Calculated properties

With r2SCAN, we obtain for HfOS (space group No. 198) a calculated smallest direct gap including spin–orbit coupling (SOC) of 3.93 eV.
With r²SCAN+rVV10, we obtain for KTlIn2Te4 (space group No. 97) a calculated smallest direct gap including spin–orbit coupling (SOC) of 1.40 eV.
With r²SCAN+rVV10, we obtain for TaP2NCl12 (space group C2/c) a calculated smallest direct gap including spin–orbit coupling (SOC) of 3.25 eV.
With r2SCAN, we obtain for CaYb(CN2)Cl2 (space group No. 8) a calculated smallest direct gap including spin–orbit coupling (SOC) of 0.70 eV.